Calculated properties

At the rev-vdW-DF2 level, a 2D sheet of monoclinic CoNiBr4 [C2/m, #12] (1 layer) shows a mean distance to the nearest neighbour of 2.541 Å, a height between the outermost atoms of 2.861 Å, a lattice constant a of 3.645 Å and a lattice constant b of 6.386 Å.